DFT results

| crystal | case | functional | remark | initial-state chemical shift of the O 1s binding energy from its mean in the defect-free film [eV] | ΔE_B(O 1s, initial state) with respect to the same site in the defect-free cell [eV] |
|---|---|---|---|---|---|
| amorphous 2:3:1 indium-gallium-zinc oxide | O atom (bonded to 1 In and 2 Ga; 3.31 Å from the defect) (the higher in shift of 2 such) at interstitial H (charge -1; as a hydroxyl; nearest metals Ga at 2.4 Å, Ga at 2.5 Å, In at 2.6 Å, Ga at 2.8 Å and In at 3.2 Å) | r²SCAN | not checked against measurements; a learned potential made the glass; the structure isn't a minimum in HSE06; metals trap two of the electrons, and in HSE06 such forms are almost never as stable as charge +1; without the cell's charged background, about 0.2 eV higher per unit of positive charge; with the core hole its sign may differ | 0.38 | 0.08 |
| amorphous In-Ga oxide (In:Ga = 2:1) | O atom (bonded to 2 In and 2 Ga; to 2 In and 1 Ga without the defect; 2.57 Å from the defect) at an O vacancy holding one H (charge -1; as H on metal; the missing O was bonded to 2 In and 2 Ga; nearest metals In at 1.6 Å, In at 2.0 Å, Ga at 2.2 Å, Ga at 3.0 Å and Ga at 3.3 Å) | r²SCAN | not checked against measurements; a learned potential made the glass; it may ionize in a larger cell; metals trap two of the electrons, and in HSE06 such forms are almost never as stable as charge +1; includes a lasting rearrangement of the glass; without the cell's charged background, about 0.2 eV higher per unit of positive charge; with the core hole its sign may differ | -0.24 | -0.12 |
| amorphous 10:1:1 indium-gallium-zinc oxide | O atom (bonded to 2 In and 1 Ga; 3.05 Å from the defect) at an O vacancy (charge 0; the missing O was bonded to 2 Ga and 1 Zn; nearest metals Ga at 1.5 Å, Ga at 1.7 Å, Zn at 2.1 Å, Ga at 3.2 Å and In at 3.5 Å) | r²SCAN | not checked against measurements; a learned potential made the glass; it may ionize in a larger cell; with the core hole its sign may differ | 0.30 | -0.07 |
| amorphous 1:3:6 indium-gallium-zinc oxide | O atom (of a hydroxyl; neighbours Zn at 2.02 Å (which has 4 O), Zn at 2.08 Å (4 O), In at 2.46 Å (5 O); H at 0.989 Å; 0.99 Å from the defect) at interstitial H (charge +1; as a hydroxyl; nearest metals Zn at 2.2 Å, Zn at 2.4 Å, Ga at 2.4 Å, In at 2.7 Å and Zn at 2.8 Å) | r²SCAN | not checked against measurements; a learned potential made the glass; without the cell's charged background, about 0.2 eV higher per unit of positive charge; with the core hole its sign may differ | 0.97 | 0.98 |
| amorphous gallium-zinc oxide (5:1 Ga:Zn) | O atom (bonded to 3 Ga; 2.87 Å from the defect) at interstitial H (charge -1; as a hydroxyl; nearest metals Ga at 2.4 Å, Ga at 2.5 Å, Ga at 2.8 Å, Ga at 3.0 Å and Ga at 3.2 Å) | r²SCAN | not checked against measurements; a learned potential made the glass; metals trap two of the electrons; includes a lasting rearrangement of the glass; without the cell's charged background, about 0.2 eV higher per unit of positive charge; with the core hole its sign may differ | 0.17 | -0.10 |
| amorphous 1:4:1 indium-gallium-zinc oxide | O atom (bonded to 3 Ga; 2.78 Å from the defect) at an O vacancy (charge 0; the missing O was bonded to 3 Ga; nearest metals Ga at 1.5 Å, Ga at 1.6 Å, Ga at 2.6 Å, Ga at 3.5 Å and Zn at 3.5 Å) | r²SCAN | not checked against measurements; a learned potential made the glass; with the core hole its sign may differ | 0.24 | -0.70 |
| amorphous indium-gallium oxide (1:2 In:Ga) | O atom (bonded to 1 In and 2 Ga; 2.75 Å from the defect) at an O vacancy holding one H (charge -1; as H on metal; the missing O was bonded to 2 Ga; nearest metals Ga at 1.4 Å, Ga at 1.7 Å, Ga at 2.6 Å, In at 2.9 Å and In at 3.5 Å) | r²SCAN | not checked against measurements; a learned potential made the glass; metals trap two of the electrons, and in HSE06 such forms are almost never as stable as charge +1; without the cell's charged background, about 0.2 eV higher per unit of positive charge; with the core hole its sign may differ | 0.14 | 0.08 |
| amorphous gallium-zinc oxide (1:1 Ga:Zn) | O atom (bonded to 2 Ga and 2 Zn; 3.63 Å from the defect) at interstitial H (charge -1; as H on metal; nearest metals Zn at 1.7 Å, Zn at 1.7 Å, Ga at 2.6 Å, Ga at 3.0 Å and Zn at 3.4 Å) | r²SCAN | not checked against measurements; a learned potential made the glass; the structure isn't a minimum in HSE06; usually not the lowest form at this charge; without the cell's charged background, about 0.2 eV higher per unit of positive charge; with the core hole its sign may differ | 0.46 | -0.08 |